Calculated properties

DFT-r2SCAN gives a (130)-oriented surface of tetragonal scandium oxide Sc4O5 (space group I4/m) (remark: on (130), next to Sc) a barrier to splitting gaseous CH4 in r2SCAN of 0.776 eV, a barrier to splitting adsorbed CH4 in r2SCAN of 0.98 eV, a transition-state energy for splitting CH4 in r2SCAN of 0.78 eV and an energy of CH4's fragments side by side in r2SCAN of -1.11 eV. DFT-r2SCAN gives the (11-3) surface of Ti3Ga4 (space group P2/m) (remark: on (11−3), next to Ti) a barrier to splitting gaseous CH4 in r2SCAN of 0.627 eV, a barrier to splitting adsorbed CH4 in r2SCAN of 0.73 eV and a transition-state energy for splitting CH4 in r2SCAN of 0.63 eV. DFT-r2SCAN gives a (0001)-oriented surface of rhombohedral Tc-Co-Al compound TcCo2Al4 (space group R-3m) (remark: on (0001), next to Co) a barrier to splitting gaseous CH4 in r2SCAN of 0.818 eV and a transition-state energy for splitting CH4 in r2SCAN of 0.82 eV. DFT-r2SCAN predicts that the (100) surface of Hf2Al3 (space group Fdd2) (remark: on (100), next to Hf) has a barrier to splitting gaseous CH4 in r2SCAN of 0.497 eV, a barrier to splitting adsorbed CH4 in r2SCAN of 0.79 eV and a transition-state energy for splitting CH4 in r2SCAN of 0.50 eV. DFT-r2SCAN predicts that a (001)-oriented surface of orthorhombic Y-Os compound Y2Os (space group Pnma) (remark: on (001), C next to Os and Y, H to Os) has a barrier to splitting gaseous CH4 in r2SCAN of 0.614 eV, a barrier to splitting adsorbed CH4 in r2SCAN of 0.76 eV and a transition-state energy for splitting CH4 in r2SCAN of 0.61 eV. DFT-r2SCAN gives the (001) surface of Cu2Sb-type MnAlGe (space group P4/nmm) (remark: on (001), C next to Al, H to Al and Ge) a barrier to splitting gaseous CH4 in r2SCAN of 1.166 eV and a transition-state energy for splitting CH4 in r2SCAN of 1.17 eV. DFT-r2SCAN predicts that a (110)-oriented surface of β-CoAl (remark: on (110), next to Co) has a barrier to splitting gaseous CH4 in r2SCAN of 0.816 eV and a transition-state energy for splitting CH4 in r2SCAN of 0.82 eV. DFT-r2SCAN predicts that the (001) surface of La3PtGe3 (space group Imm2) (remark: on the first side of (001), C next to La, H to Ge and La) has a barrier to splitting gaseous CH4 in r2SCAN of 1.014 eV, a barrier to splitting adsorbed CH4 in r2SCAN of 1.15 eV, a transition-state energy for splitting CH4 in r2SCAN of 1.01 eV and an energy of CH4's fragments side by side in r2SCAN of 0.49 eV. DFT-r2SCAN predicts that a (011)-oriented surface of monoclinic Ba2GeTe2Se2 (space group P2_1/m) (remark: on (011), nearest to Te) has a barrier to splitting gaseous CH4 in r2SCAN of 3.212 eV, a barrier to splitting adsorbed CH4 in r2SCAN of 3.39 eV and a transition-state energy for splitting CH4 in r2SCAN of 3.21 eV. DFT-r2SCAN gives a (11-23)-oriented surface of hexagonal Mg-Sn compound Mg9Sn5 (space group P6_3/m) (remark: on (11−23), C next to Mg, H to Sn) a barrier to splitting gaseous CH4 in r2SCAN of 1.553 eV, a transition-state energy for splitting CH4 in r2SCAN of 1.55 eV and an energy of CH4's fragments side by side in r2SCAN of 0.89 eV. DFT-r2SCAN gives the (100) surface of Ta2Ni5 (space group Ibam) (remark: on (100), C next to Ta, H to Ni and Ta) a barrier to splitting gaseous CH4 in r2SCAN of 0.505 eV, a barrier to splitting adsorbed CH4 in r2SCAN of 0.60 eV and a transition-state energy for splitting CH4 in r2SCAN of 0.51 eV. DFT-r2SCAN gives a (101)-oriented surface of orthorhombic erbium gallium sulfide Er2GaS (space group Cmcm) (remark: on (101), C next to Er, H to Er and Ga) a barrier to splitting gaseous CH4 in r2SCAN of 0.94 eV, a barrier to splitting adsorbed CH4 in r2SCAN of 1.14 eV, a transition-state energy for splitting CH4 in r2SCAN of 0.94 eV and an energy of CH4's fragments side by side in r2SCAN of 0.13 eV. DFT-r2SCAN gives the (001) surface of Fe2Zn5 (space group C2/m) (remark: on (001), next to Zn) a barrier to splitting gaseous CH4 in r2SCAN of 1.61 eV, a transition-state energy for splitting CH4 in r2SCAN of 1.61 eV and an energy of CH4's fragments side by side in r2SCAN of 0.58 eV. DFT-r2SCAN predicts that the (010) surface of MAB phase Mn2AlB2 (space group Cmmm) (remark: on (010), next to Mn) has a barrier to splitting gaseous CH4 in r2SCAN of 1.209 eV, an energy of CH4's fragments side by side in r2SCAN of 0.84 eV and a transition-state energy for splitting CH4 in r2SCAN of 1.21 eV. DFT-r2SCAN gives a (010)-oriented surface of orthorhombic niobium cobalt boride NbCoB3 (space group Cmcm) (remark: on (010), next to Co) a barrier to splitting gaseous CH4 in r2SCAN of 0.933 eV, a barrier to splitting adsorbed CH4 in r2SCAN of 1.01 eV and a transition-state energy for splitting CH4 in r2SCAN of 0.93 eV. DFT-r2SCAN gives a (0001)-oriented surface of hexagonal strontium rhodium boride SrRh6B4 (space group P6/mmm) (remark: on (0001), next to Rh) a barrier to splitting gaseous CH4 in r2SCAN of 0.169 eV, a barrier to splitting adsorbed CH4 in r2SCAN of 0.64 eV, a transition-state energy for splitting CH4 in r2SCAN of 0.17 eV and an energy of CH4's fragments side by side in r2SCAN of -0.20 eV.